| Compound | Functional | Remark | Energy of the defect at the boundary minus that of the same defect in bulk MoSi2 [eV] |
|---|---|---|---|
| diffusion of the pair of substitutional Ni and a vacancy on Si sites along the (114)[1-10] symmetric tilt grain boundary in C11b MoSi2 | RPBE | not checked against measurements; may be too low, as the bulk's cell is small | -4.88 |